Calculated properties

1. vacancy-compensated, anion-doped Pca2₁ ZrO2 with N on 3.12% of anion sites and 1.56% of O sites empty, (111) layer strained -2% along both in-plane axes, Zr32O61N2 cell, single ferroelectric domain, long axis labeled 1, polarized along axis 3 relative to the fluorite structure: DFT (r2SCAN) (remark: not checked against measurements) stiffness tensor element c11 400 GPa, stiffness tensor element c22 404 GPa, stiffness tensor element c33 400 GPa, stiffness tensor element c23 142 GPa, stiffness tensor element c13 130 GPa, stiffness tensor element c12 167 GPa
2. Ga2O3 in the amorphous phase, Ga atom (bonded to 5 O; to 4 O without the defect; 3.70 Å from the defect) at an O vacancy holding one H (charge -1; as H on metal; the missing O was bonded to 3 Ga; nearest metals Ga at 1.3 Å, Ga at 1.8 Å, Ga at 2.5 Å, Ga at 3.0 Å and Ga at 3.1 Å): LAK on r2SCAN geometries (remark: such values missed their lab check; a learned potential made the glass; metals trap two of the electrons, and in HSE06 such forms are almost never as stable as charge +1; the sign means little, as η is near 1) ⁷¹Ga QCC (C_Q) -11.5 MHz